Computed values

Calculations on the Si–Si oxidation reaction between the HO₂⁻ anion and the SiH(SiH₃)F–SiH₃ molecular cluster model of silicon in water (stepwise oxidation mechanism, 3 additional explicit waters, etchant concentration 1 mol/L) with DLPNO-CCSD(T)/CBS//B3LYP-D4 plus ωB97M-V/SMD solvation (remark: this method missed its lab check; the change with temperature is unreliable; rough, as its top isn't a saddle) yield a log10 of the pseudo-first-order Eyring rate constant per bond in s⁻¹ at 80 °C and 1 mol/L etchant of 7.5.
Calculations on Si-N acid hydrolysis of Si(OSiH₃)(NH₂)₂-NHSiH₃ (SiON cluster model) by H₃O⁺(aq) (3 additional explicit H₂O, etchant at 1 mol L⁻¹, associative reaction path) with ωB97M-V/C-PCM//B3LYP-D4 (remark: this method missed its lab check; the change with temperature is unreliable; probably overstates the barrier, as another protonated group would leave first; ωB97M-V's Si-N barriers are far below those from measured etch rates) yield a log10 of the pseudo-first-order Eyring rate constant per bond in s⁻¹ at 80 °C and 1 mol/L etchant of 3.8 and a log10 of the pseudo-first-order Eyring rate constant per bond in s⁻¹ at 160 °C and 1 mol/L etchant of 5.1.